Simulation summary

crystal & symmetry & system & theory & result \\
\hline
Ru2NiAl3 & Cmmm & on the lattice of Ru2PtAl3 & HISS+SOC & DOS within ~0.2 eV of EF 0.171 states/eV per atom \\
Pd2B & Pnnm & +2% uniaxial strain along [001], other dimensions held & LDA & DOS within ~0.2 eV of EF 0.287 states/eV per atom \\
Hg2SSe & I41/amd & at 2 GPa & r2SCAN+D4 & DOS within ~0.2 eV of EF 0.447 states/eV per atom \\
Sn₃TeSe₅ & P3m1, No. 156 & - & r2SCAN+D3(BJ) & DOS within ~0.2 eV of EF 0.120 states/eV per atom \\
PtNb₂ & I4/mcm, No. 140 & under biaxial strain of -0.8% in the (001) plane & r2SCAN+SOC & DOS within ~0.2 eV of EF 0.843 states/eV per atom; E_strained − E_unstrained 3.229 meV/atom; ⟨σ∥⟩ (tension positive) -3.653 GPa \\
AlVTiN & P-6m2, No. 187 & - & LDA & DOS within ~0.2 eV of EF 0.629 states/eV per atom \\
AlZr₂Ti & I4/mmm, No. 139 & - & optB88-vdW & DOS within ~0.2 eV of EF 1.036 states/eV per atom; mean magnitude of the group velocity on the Fermi surface 2.854 10⁵ m/s \\
Al₃B₂P₄Sb & R3m, No. 160 & constrained to the Al₃B₂As₄Sb lattice & PBEsol & DOS within ~0.2 eV of EF 0.153 states/eV per atom \\